Calculated properties

According to MACE-MPA-0 (machine-learned potential), rhombohedral Sc4Ba3O9 (R-3) (remark: without LO-TO splitting) has a top zone-centre optical mode of 687 cm⁻¹.
According to DFT-PBEsol, orthorhombic GaSc3N4 (Cmmm) (remark: without LO-TO splitting) has a top zone-centre optical mode of 663 cm⁻¹.
At the CHGNet 0.3.0 (machine-learned potential) level, tetragonal Ni2ZrP2 (I4/mmm) ((100)-plane biaxial strain: -0.5%) (remark: without LO-TO splitting) shows a top zone-centre optical mode of 324 cm⁻¹.
According to HSE12s, K4H4TeSSe2 (Cm) (remark: without LO-TO splitting) has a top zone-centre optical mode of 2689 cm⁻¹.
At the DFT-r2SCAN level, K2NiF4-type MgRb2F4 (remark: without LO-TO splitting) shows a top zone-centre optical mode of 428 cm⁻¹.
According to PET-MAD-S 1.6 (machine-learned potential), monoclinic Ge5C (P21) (ε = +4.5% along [010], all other strain components zero) (remark: without LO-TO splitting) has a top zone-centre optical mode of 536 cm⁻¹.
According to GFN1-xTB (tight binding), TiRu7 (Fmm2) (remark: without LO-TO splitting) has a top zone-centre optical mode of 262 cm⁻¹.
At the DFT-PBEsol level, monoclinic SrH2CaO2BrCl (Cm) (in the unit cell of SrH2PbO2BrCl) (remark: without LO-TO splitting) shows a top zone-centre optical mode of 3667 cm⁻¹.
According to DFT-r2SCAN, W2N (P63/mmc) (+1.5% biaxial strain in the (10-10) plane) (remark: without LO-TO splitting) has a top zone-centre optical mode of 548 cm⁻¹.
According to PET-OMat-S (machine-learned potential), KHBr2 (R-3m) (-3.6% uniaxial strain along [1-100], other dimensions held) (remark: without LO-TO splitting) has a top zone-centre optical mode of 918 cm⁻¹.
According to DFT-r2SCAN, orthorhombic AgSrAsO4 (Cmcm) (remark: without LO-TO splitting) has a top zone-centre optical mode of 835 cm⁻¹.
At the DFT-PBEsol level, tetragonal Al2Ga4P3As3 (P-4m2) (ε = +4.5% along [100], all other strain components zero) (remark: without LO-TO splitting) shows a top zone-centre optical mode of 410 cm⁻¹.
According to DFT-PBEsol, cubic RuTaK2O6 (Fm-3m) (remark: doubtful; without LO-TO splitting) has a top zone-centre optical mode of 863 cm⁻¹.
According to rVV10, monoclinic Sb4Se4TeS (P2/m) ((001)-plane biaxial strain: -1%) (remark: without LO-TO splitting) has a top zone-centre optical mode of 194 cm⁻¹.
According to DFT-r2SCAN, Zr4FeNi (P4/mmm) (remark: without LO-TO splitting) has a top zone-centre optical mode of 212 cm⁻¹.
At the DFT-HSE06 level, monoclinic ZnCd3Se3Te (Cm) (+1.5% [100] uniaxial strain) (remark: without LO-TO splitting) shows a top zone-centre optical mode of 187 cm⁻¹.